At the rev-vdW-DF2//r2SCAN+rVV10 level, the etch step H(g) → H (on the site's neighbour Si), with the surface's Ge-Si parted (the first reaction of H• near the Si-Si back bond of (*GeH)(*Si)2SiH) on (100)-oriented Si0.5Ge0.5 with a 2×1 surface whose dimer atoms each carry one H (near the site: one Si that starts bonded to Si at 2.35, Ge at 2.38, Ge at 2.40 and Ge at 2.41 Å, 1.22 nm² cell) (remark: not checked against measurements; one random arrangement of the alloy) shows a product energy relative to the separated reactants of -1.35 eV.